Computed values

Compound & Symmetry & Method & m$_{e}$* [m₀] \\
\hline
anti-Ruddlesden-Popper Ca$_{4}$OSb$_{2}$ & - & PBE+D3(BJ) & 0.19 \\
Ga$_{2}$InP$_{3}$ & R3 & TASK & 0.17 \\
Li$_{2}$O$_{6}$SbTa & R3 & DFT (PBE) & 0.70 \\
GeSb$_{2}$Te$_{7}$Y$_{2}$ & P3m1 & DFT (LDA) & 0.40 \\